RPBE ΔSCF on r²SCAN+rVV10 geometries run on clean, distorted cubic TaN(100) surface, surface Ta atom (bonded to 5 N, and to Cl of the adsorbate; 0.7 Å below the adsorbate-free surface's top heavy atom) beside intact adsorbed SiMe3Cl, coverage 0.65 per nm² (remark: its lab check passed, but had no case like this; the thin slab distorts; the surface is metastable, as it has a lower form; the slab is probably too thin, so it may be 0.4 eV off; its calibration, in a metal, may not carry over; at best metastable, as a reacted form is lower) finished: Ta 4f7/2 core-level binding energy relative to E_F (calibrated against one experimental peak) = 23.84 eV